First-principles data

a bilayer of BiTeCl (Te-Bi-Cl from the bottom) in AbC CaB stacking, sites lettered from the bottom, anions in capitals / HSE06-D3(BJ) on r²SCAN+rVV10 geometries (remark: not checked against measurements; sensitive to the layer spacing, which this method didn't relax) / energy relative to AbC AbC stacking 142.39 meV per unit cell
orthorhombic Hf0.5Zr0.5O2 between W(001) electrodes, O atom (bonded to 2 Zr at 2.13 to 2.31 Å and 2 Hf at 2.17 to 2.30 Å; 3.5 Å from the defect's centre; 4.1 Å into the orthorhombic Hf0.5Zr0.5O2 from the electrode's outer plane that the polarization points away from) at interstitial H (1.5 Å into the orthorhombic Hf0.5Zr0.5O2 from the electrode's outer plane that the polarization points away from) in a stack / LAK ΔSCF on r²SCAN geometries (remark: atoms' shifts narrowly missed their lab check; one small model of the interface; the oxide's binding energies are probably too high) / core-level O 1s binding energy (from the Fermi level, calibrated to one measured line) 530.95 eV
diffusion of the interstitial C along the coincidence interface of Al-terminated θ-CuAl2(001) with O-terminated α-quartz SiO2(0001), 3:5 supercell match, relative rotation 15°, with the strain (3.5% and -0.4%) applied to SiO2 / RPBE (remark: the same calculation in r2SCAN missed its lab check; an idealized interface; some host atoms leave their sites in the lowest form) / migration barrier (along [010]) 1.66 eV / migration barrier (along [-100]) 1.66 eV / migration barrier in the easiest direction minus the bulk's 0.89 eV / migration barrier in the easiest direction minus the bulk's, plus the segregation energy -0.18 eV
bare Pt(111), reaction SiHMe3 → SiMe3* + H* (dissociative adsorption), 1.07 nm² cell / r²SCAN+rVV10 (remark: not checked against measurements; its electronic state is in doubt) / reaction energy (from the separated reactants to the product) -2.29 eV / reaction energy (from the separated reactants to the product, at the best site found) -2.39 eV
antipolar orthorhombic (Pbca) ZrO2 with Ti on 12.5% of the cation sites, clamped to the polar phase's (001) plane at -2% biaxial strain, in its own lowest orientation, one quasi-random Zr28Ti4O64 cell / r²SCAN+rVV10 (remark: not checked against measurements) / energy relative to the polar Pca21 film -25.7 meV per formula unit
β-Si3N4(0001) (NH2: 6.0/nm², NH: 6.0/nm²), reaction N-AlEt2* + NH3 + NH3 → N-AlEt(NH2)* + C2H6 + NH3 (co-reactant's ligand exchange; following N-H* + AlEt3 → N-AlEt2* + C2H6; the grafted Al is bonded to one N and two NH2 of the surface), lateral cell size 1.50 nm² / transition-state theory on HSE06-D3(BJ)//r²SCAN+rVV10 (remark: r2SCAN+rVV10 missed its lab check on barriers; other bonds change too) / log10 of the rate constant of crossing the barrier in s⁻¹ (from the adsorbed state, 100 °C) -4.4 / log10 of the rate constant of crossing the barrier in s⁻¹ (from the adsorbed state, 200 °C) -0.9 / log10 of the rate constant of crossing the barrier in s⁻¹ (from the adsorbed state, 300 °C) 1.4 / log10 of the rate constant of crossing the barrier in s⁻¹ (from the adsorbed state, 400 °C) 3.0
SiC in F-43m, Cu on Si's site at the Si core of the Lomer edge dislocation, Burgers vector 1/2⟨110⟩, line along ⟨110⟩, glide plane (001), core structure: 5/7 ring, one defect per 12.3 Å of line / r2SCAN (remark: not checked against measurements; the crystal between the cell's cores is strongly sheared) / transition level above the bulk valence band (+1/0, at the core) 0.51 eV / transition level above the bulk valence band (0/-1, at the core) 0.79 eV / transition level above the bulk valence band (+1/0, in the bulk) 0.08 eV / transition level above the bulk valence band (0/-1, in the bulk) 1.10 eV / transition level above the bulk valence band (-1/-2, in the bulk) 1.68 eV
amorphous In-Zn-O with In:Zn = 1:5, H atom (neighbours Zn at 1.66 Å (which has 3 O), Zn at 1.67 Å (3 O); nearest O at 2.73 and 2.73 Å) at an O vacancy holding two H (charge 0; as two H on metals; the missing O was bonded to 4 Zn; nearest metals Zn at 1.9 Å, Zn at 1.9 Å, Zn at 2.3 Å, Zn at 2.4 Å and Zn at 3.1 Å) / HSE06 on r²SCAN geometries (remark: such values missed their lab check, which had only other elements; a learned potential made the glass) / quadrupole coupling C_Q of ²H 0.051 MHz / field-gradient asymmetry η 0.88
amorphous In-Zn-O with In:Zn = 1:3, O atom (bonded to 1 In and 3 Zn at 1.97 to 2.07 Å), undefected host, quenched structure no. 7 / r²SCAN with semicore states (remark: such values missed their lab check; a learned potential made the glass) / quadrupole coupling C_Q of ¹⁷O -3.34 MHz
a-InGaZnO (In:Ga:Zn = 1:3:6), O atom (bonded to 1 In, 1 Ga and 2 Zn at 1.85 to 2.30 Å), undefected host, quenched structure no. 7 / LAK on r²SCAN geometries (remark: such values missed their lab check; a learned potential made the glass) / quadrupole coupling C_Q of ¹⁷O -3.82 MHz
ZnO:Ca (8.33 cat%), layered hexagonal structure with the layers fixed flat, epitaxial constraint: wurtzite-phase (0001), biaxial strain +1%, single quasirandom configuration, Zn44Ca4O48 / PBEsol (remark: not checked against measurements) / energy relative to the wurtzite film 173.9 meV per formula unit
cubic yttrium oxide in No. 206, Zr(Y)-Hf(Y), charge +1, spin 1/2, on the Y site with 6 O at a mean 2.28 Å and the Y site with 6 O at a mean 2.28 Å, about C1 symmetry, nucleus: Zr with 6 O at 2.11 to 2.26 Å, part of the defect and with the most spin / DD-PBE0 on HSE06 geometries (remark: hardly checked against measurements for such a metal; the orbital term is left out, and may be large; the isotropic part lacks core polarization) / axial ⁹¹Zr hyperfine coupling b (A∥ = a + 2b) -11.2 MHz